First-principles data

[r2SCAN+D3(BJ)] HfTiBr6 (P-31m), neutral Hf interstitial, 24-atom cell (remark: doubtful): D(E) averaged from about 0.4 eV below to about 0.4 eV above E_F = 0.244 states/eV per atom, degree of spin polarisation around E_F = -3.93 %, total magnetization of the cell = 2.002 Bohr magnetons
[DFT-LDA] La8SnSb3Te4 (R-3m, rhombohedral): D(E) averaged from about 0.4 eV below to about 0.4 eV above E_F = 0.375 states/eV per atom
[optPBE-vdW] RbCd4P2Bi (C2/m): D(E) averaged from about 0.4 eV below to about 0.4 eV above E_F = 0.133 states/eV per atom
[HSE] Sc5Si3 (P63/mcm, hexagonal): D(E) averaged from about 0.4 eV below to about 0.4 eV above E_F = 0.429 states/eV per atom
[GGA-PBEsol] TiCuAl (P-6m2, hexagonal), neutral missing titanium atom (V_Ti), supercell of 36 atoms: D(E) averaged from about 0.4 eV below to about 0.4 eV above E_F = 0.779 states/eV per atom
[GGA-PBEsol] Mn3Fe3Ga2 (Pmmm), neutral Fe-on-Ga antisite, 32-atom cell (remark: doubtful): D(E) averaged from about 0.4 eV below to about 0.4 eV above E_F = 0.931 states/eV per atom, degree of spin polarisation around E_F = 9.08 %, total magnetization of the cell = 41.48 Bohr magnetons, maximum spin magnetic moment on a single atom = 2.176 Bohr magnetons
[r2SCAN+SOC] PtPdAgGa (P4mm), neutral Ag-on-Pt antisite, 32-atom cell: D(E) averaged from about 0.4 eV below to about 0.4 eV above E_F = 0.265 states/eV per atom
[r²SCAN] SrPt2GaGe (P4/nmm), neutral Sr vacancy, 30-atom cell: D(E) averaged from about 0.4 eV below to about 0.4 eV above E_F = 0.524 states/eV per atom
[GGA-PBEsol] Hf4Nb2Al3C3 (C2/c, monoclinic), zinc dopant on an aluminum site (Zn_Al) (site 2 of 2), substituted fraction x = 1/6: D(E) averaged from about 0.4 eV below to about 0.4 eV above E_F = 0.373 states/eV per atom
[HSE] V3Mo2 (R-3m, rhombohedral), neutral missing vanadium atom (Va_V) (next to 7 Mo and 7 V), supercell of 35 atoms: D(E) averaged from about 0.4 eV below to about 0.4 eV above E_F = 0.702 states/eV per atom
[HSE] Ba3Zr2TaO9 (P-3m1, trigonal): D(E) averaged from about 0.4 eV below to about 0.4 eV above E_F = 0.171 states/eV per atom
[GGA-PBEsol] RhCu4 (I4/m, tetragonal), neutral oxygen interstitial defect (O_i), supercell of 30 atoms: D(E) averaged from about 0.4 eV below to about 0.4 eV above E_F = 0.657 states/eV per atom
[r²SCAN] Ti3Nb3Si4 (Amm2, orthorhombic), neutral missing titanium atom (V_Ti) (6-fold site), supercell of 30 atoms: D(E) averaged from about 0.4 eV below to about 0.4 eV above E_F = 0.511 states/eV per atom
[HSE] MoRu7Co2 (Cm, monoclinic), neutral missing ruthenium atom (V_Ru) (site 7 of 7), supercell of 30 atoms: D(E) averaged from about 0.4 eV below to about 0.4 eV above E_F = 0.761 states/eV per atom
[TM] ZrPtSe2Te2 (P3m1), I substituting for Se (next to 3 Zr), 1 in 8: D(E) averaged from about 0.4 eV below to about 0.4 eV above E_F = 0.302 states/eV per atom
[rev-vdW-DF2] Ta2V3Co (R-3m, rhombohedral), neutral antisite cobalt on the vanadium sublattice (Co_V), supercell of 24 atoms: D(E) averaged from about 0.4 eV below to about 0.4 eV above E_F = 1.174 states/eV per atom
[r²SCAN] Mg6Ir (Cmcm, orthorhombic), indium dopant on a magnesium site (In_Mg) (next to 1 Ir and 8 Mg), substituted fraction x = 1/36: D(E) averaged from about 0.4 eV below to about 0.4 eV above E_F = 0.416 states/eV per atom
[r2SCAN+SOC] Ti2SiGe3 (C222, orthorhombic), aluminum dopant on a silicon site (Al_Si), substituted fraction x = 1/6: D(E) averaged from about 0.4 eV below to about 0.4 eV above E_F = 0.385 states/eV per atom
[BEEF-vdW] PdAu17In9 (I4mm): D(E) averaged from about 0.4 eV below to about 0.4 eV above E_F = 0.325 states/eV per atom
[r²SCAN] Hf2GeSb (R3m, rhombohedral), gallium dopant on an antimony site (Ga_Sb), substituted fraction x = 1/13: D(E) averaged from about 0.4 eV below to about 0.4 eV above E_F = 0.503 states/eV per atom
[HSE] Ca2Cu3Ge (P63/mmc, hexagonal), neutral missing germanium atom (V_Ge), supercell of 36 atoms: D(E) averaged from about 0.4 eV below to about 0.4 eV above E_F = 0.338 states/eV per atom
[GGA-PBEsol] V2MoFe (P4/mmm, tetragonal), neutral antisite vanadium on the iron sublattice, supercell of 32 atoms: D(E) averaged from about 0.4 eV below to about 0.4 eV above E_F = 0.770 states/eV per atom
[GGA-PBEsol] Sc6Sn2O (P-3m1, trigonal), neutral hydrogen interstitial defect (H_i), supercell of 27 atoms: D(E) averaged from about 0.4 eV below to about 0.4 eV above E_F = 1.065 states/eV per atom
[HSE] Ca2Cu4SiGe (P-3m1, trigonal), palladium dopant on a copper site (Pd_Cu) (next to 3 Cu and 3 Si), substituted fraction x = 1/16: D(E) averaged from about 0.4 eV below to about 0.4 eV above E_F = 0.284 states/eV per atom